When GaAl5P6 (Cm) (-0.8% uniaxial strain along [010]) is calculated with DFT (LDA) (remark: doubtful), the electron band mass is 0.33 m_0.